1. Ni6YGe6 (P6/mmm): DFT-PBEsol frequency of the lowest Γ-point optical mode (negative values denote imaginary frequencies) 33.16 cm-1
2. Al2ZnAu2La (C2/m): DFT-r2SCAN unit-cell edge length a 7.611 Å, b 4.398 Å, c-axis lattice parameter 7.221 Å